compound  symmetry  case  method  result  measured
CsHS₂O₇  P-1  phosphorus-for-oxygen substitution (PO) (site 7 of 7), 1 in 28  DFT-HSE06  calculated largest spacing between adjacent energy levels near the Fermi level 2.894 eV; calculated HOMO-LUMO gap 2.894 eV; net spin magnetic moment per cell 1 μ_B; highest spin magnetic moment among all atomic sites 0.455 μ_B  -
LaAg₄Zn₈  C2/m  -  DFT-r2SCAN  DOS within ~0.4 eV of E_F 0.449 states/eV per atom  -
B1 PbTe  -  (110) facet, 13.7 Å film  PBE0@PBE  ionization potential 5.38 eV  PbTe (Fm-3m): ionisation energy 5 eV (photoemission threshold)
Sc3AsTe3  P21/m  (010) surface, 9.9 Å film  DFT-PBEsol  ionization potential 5.11 eV  -